First-principles data

•Ga≡N3 defect near the interface of Si3N4 on polar-face GaN, 0.6 Å into the GaN from interface 1, the Ga face, (0001), of GaN against Si3N4, total charge 0, reaction: Ga-H + HF → Ga-F + H2 / r2SCAN+rVV10 (remark: one path at one site in one model; not checked against measurements) / IS energy vs. isolated neutral passivated site + HF(g) 1.38 eV / relative energy of the final state (zero = neutral passivated site alone + HF gas) 0.50 eV / reaction energy for infinitely separated reactants and products -1.53 eV
unsaturated bond on a Ge atom bonded to three O atoms, close to the interface of GeO2 on Ge(001), 3.7 Å into the amorphous GeO2 from interface 2, total charge 0, reaction: Ge-H + HF → Ge-F + H2 / DFT (r2SCAN) (remark: one path at one site in one model; not checked against measurements) / IS energy vs. isolated neutral passivated site + HF(g) -0.50 eV / ΔETS relative to a lone neutral passivated DB and HF gas 1.32 eV / relative energy of the final state (zero = neutral passivated site alone + HF gas) -0.41 eV / reaction energy for infinitely separated reactants and products -0.36 eV
Si dangling bond with two N and one O back bonds near the Si(001)/Si2N2O interface, 3.4 Å into the amorphous Si2N2O from interface 2, total charge 0, reaction: Si-H + HF → Si-F + H2 / r2SCAN+rVV10 (remark: one path at one site in one model; the reactants have a lower arrangement; not checked against measurements) / IS energy vs. isolated neutral passivated site + HF(g) -0.12 eV
near-interface Al dangling bond back-bonded to three N for Si3N4 on polar Al0.25Ga0.75N faces, 0.7 Å into the Al0.25Ga0.75N from interface 1, the metal face, (0001), of Al0.25Ga0.75N against Si3N4, total charge 0, reaction: among the atoms of Al-H + HF, a step that breaks Al-H and N-H and forms H-H / r2SCAN+rVV10 (remark: one path at one site in one model; not checked against measurements) / IS energy vs. isolated neutral passivated site + HF(g) -1.16 eV / relative energy of the final state (zero = neutral passivated site alone + HF gas) -1.33 eV / reaction energy for infinitely separated reactants and products -2.02 eV
Si dangling bond with two N and one O back bonds near the Si(001)/Si4O5N2 interface, 4.1 Å into the amorphous Si4O5N2 from interface 1, total charge 0, reaction: Si-H + HF → Si-F + H2 / hybrid DFT (HSE06) (remark: one path at one site in one model; an end point may not be fully relaxed; not checked against measurements) / IS energy vs. isolated neutral passivated site + HF(g) -0.16 eV / reaction energy for infinitely separated reactants and products -1.06 eV
near-interface Si dangling-bond defect backed by one Si and two O in SiO2 on Si(001) (model 2), 0.9 Å into the amorphous SiO2 from interface 1, total charge 0, reaction: Si-H + HF → Si-F + H2 / hybrid DFT (HSE06) (remark: one path at one site in one model; the reactants have a lower arrangement; not checked against measurements) / IS energy vs. isolated neutral passivated site + HF(g) 0.12 eV